Within rVV10, Sb2S [#129] is found to have a mean atomic volume of 27.4 Å³ per atom. Within PET-OMat-S (machine-learned potential), Hg5MgSe4Te2 [#156] is found to have a mean atomic volume of 32.2 Å³ per atom. CsErS2 [R-3m] (+1.2% biaxial strain in the (0001) plane) was studied in PET-OMat-S (machine-learned potential), where its mean atomic volume equals 29.4 Å³ per atom. Within DFT (r2SCAN), ZnCo4Nb3 [#166] is found to have a ρ_calc of 8.721 g/cm³, a mean nearest-neighbour distance of 2.577 Å, an a-axis lattice constant of 4.262 Å, a unit-cell edge length c of 21.05 Å and an average distance from the Nb site to its first coordination shell of 2.749 Å. Ru2YP2 [#139] was studied in DFT (r2SCAN), where its mean atomic volume equals 15.6 Å³ per atom. Within rVV10, HgGeS [#156] is found to have a C33 of 24.64 GPa, a C44 of 1.58 GPa and a Poisson's ratio from the Hill-averaged bulk and shear moduli of 0.391. Cd2SrRb2S4 [#12] (+2% biaxial strain in the (001) plane) was studied in hybrid DFT (HSE06), where its theoretical band gap equals 2.65 eV. ordered Al1.5Ga0.5YN3 [#187] was studied in DFT (PBEsol), where its C13 equals 106.5 GPa, its C33 equals 293.8 GPa, its C44 equals 129.1 GPa, its Poisson's ratio from the Hill-averaged bulk and shear moduli equals 0.323, its vL (polycrystal) equals 7.393 km s⁻¹ and its transverse wave speed cT in a polycrystalline solid equals 3.779 km s⁻¹. Within PET-MAD-S 1.6 (machine-learned potential), RbO2Cl [#63] is found to have a mean atomic volume of 19.8 Å³ per atom. ordered Sn0.5Ge2.5C [#35] (at 8 GPa) was studied in PET-OMat-S (machine-learned potential) (remark: doubtful: it relaxed to a cell whose proportions differ from the given one's by over 8%; without LO-TO splitting), where its maximum zone-center phonon frequency (no LO-TO splitting) equals 555 1/cm. Within AK13, Mg3HgS4 [Cmmm] (remark: doubtful) is found to have an orientationally averaged electronic relative permittivity εr,∞ of 5.504 and a directionally averaged long-wavelength refractive index of 2.346. Within MACE-MPA-0 (machine-learned potential), AlZn2 [#225] is found to have a mean atomic volume of 18.3 Å³ per atom.